1. ZnCrN₂ [Pna2₁, orthorhombic]: r²SCAN magnetic moment per atom 0.5 μB per atom
2. YMg₄Pd [Pmma, orthorhombic]: r²SCAN magnetic moment per atom 0.0 μB per atom
3. AgCu₂SbS₄ [I4̄2m, tetragonal]: r2SCAN+rVV10 magnetic moment per atom 0.0 μB per atom
4. MgCd₂Se₃ [Cmc2₁, orthorhombic]: r2SCAN+rVV10 magnetic moment per atom 0.0 μB per atom
5. CsSnSe3 [P-1]: r2SCAN+rVV10 magnetic moment per atom 0.0 μB per atom
6. CaCr₂O(PO₄)₂ [Pnma, orthorhombic]: r2SCAN+U (remark: the magnetic order is undecided) magnetic moment per atom 0.4 μB per atom
7. Ba₃Nb₂S₇ [I4/mmm, tetragonal]: r²SCAN magnetic moment per atom 0.0 μB per atom
8. AsPO₅ [P2₁2₁2₁, orthorhombic]: r²SCAN magnetic moment per atom 0.0 μB per atom